DFT results

Q: What does PET-OMat-S (machine-learned potential) give for Fe2CoNiPd4P4 in #121?
A: The energy of formation is -0.6 eV/atom.

Q: What does RPA@r²SCAN give for Na2FeO2 in #164 (remark: not the ground state; doubtful: it includes the strain energy of another functional's geometry)?
A: The energy of formation is -1.4 eV/atom.

Task: estimate the r²SCAN result for KAlS2 in #122.
Answer: energy of formation -1.5 eV/atom

Task: estimate the r²SCAN+D3(BJ)-ATM result for ScCuS2 in #156.
Answer: energy of formation -1.6 eV/atom

Q: What does HSE give for SrMgCuZn in #160?
A: The energy of formation is -0.1 eV/atom.

Q: What does HSE give for MgIr2In in #225 (remark: doubtful: it includes the strain energy of another functional's geometry)?
A: The energy of formation is -0.4 eV/atom.

Task: estimate the SevenNet-0 (machine-learned potential) result for Cd5S4Se in Cm.
Answer: energy of formation -0.6 eV/atom

Task: estimate the r²SCAN result for MgSnF6 in #225.
Answer: energy of formation -3.2 eV/atom

Q: What does GGA-PBEsol give for ZrW in #227?
A: The energy of formation is 0.1 eV/atom.

Q: What does r²SCAN give for Sb3GaN2As2 in Cmm2?
A: The energy of formation is 0.4 eV/atom.

Task: estimate the PET-OMAD-S (machine-learned potential) result for InGaP2 in #156.
Answer: energy of formation -0.3 eV/atom

Task: estimate the GGA-PBEsol result for HfTiSn2 in #123.
Answer: energy of formation -0.3 eV/atom

Task: estimate the r²SCAN+SOC result for Sr2ThLi2Se5 in #12.
Answer: energy of formation -2.0 eV/atom

Task: estimate the r²SCAN result for CdHgZnSe3 in Pmm2.
Answer: energy of formation -0.6 eV/atom

Q: What does HSE give for AsNO in #145 (remark: doubtful: it includes the strain energy of another functional's geometry)?
A: The energy of formation is -0.2 eV/atom.

Q: What does PET-MAD-S 1.6 (machine-learned potential) give for LiBaSb in #129?
A: The energy of formation is -1.2 eV/atom.

Q: What does GGA-PBEsol give for SrY3Si4 in #8?
A: The energy of formation is -0.8 eV/atom.

Task: estimate the r²SCAN+SOC result for HfIr2Ga in #139.
Answer: energy of formation -0.9 eV/atom

Task: estimate the r²SCAN+D3(BJ) result for SrHfP2O8 in #164.
Answer: energy of formation -3.1 eV/atom

Q: What does LDA give for BiMoN3 in #26 (remark: doubtful: it includes the strain energy of another functional's geometry)?
A: The energy of formation is -0.1 eV/atom.

Task: estimate the SevenNet-l3i5 (machine-learned potential) result for Sr3BAsO3 in #194.
Answer: energy of formation -2.4 eV/atom

Task: estimate the RPA@r²SCAN result for NbS in #187.
Answer: energy of formation -1.1 eV/atom

Q: What does r²SCAN give for B7NSb6 in I-4m2?
A: The energy of formation is 0.5 eV/atom.

Task: estimate the HSE result for Ba2AgAu4Sb3 in #115.
Answer: energy of formation -0.6 eV/atom